First-principles data

- the aqueous cleavage of the Sn-O bond of Sn(OH)3-OSi(OH)3 (a cluster model of a silicate of Sn) by acid hydrolysis with H3O⁺, 3 further explicit waters, etchant at 1 mol/L, hydrolysis: PBE0-D3(BJ)/SMD//B3LYP-D4 (remark: this method missed its lab check; includes the metal's uptake of water; the metal may hold too few waters; forms with a further bridge, which can be much lower, were left out) complexation free energy at 25 °C (reactant complex minus separated reactants) -32.3 kJ/mol, G(TS) − ΣG(isolated reactants) for Sn–O bond cleavage at 25 °C 7.3 kJ/mol, ΔG of the product complex vs. separated reactants (25 °C) -10.2 kJ/mol
- α-cristobalite SiO2(101) slab with single (Q3) silanols at a coverage of 4.9 nm⁻², Ti atom (bonded to 4 I, and to O of the surface) of intact adsorbed TiI4, surface coverage 0.61 nm⁻²: HSE06 ΔSCF on r2SCAN+rVV10 geometries (remark: not checked against measurements; less sure for a transition metal in a compound) core-level Ti 2p3/2 binding-energy shift (relative to Ti bonded to 4 I in gaseous titanium tetraiodide) -0.47 eV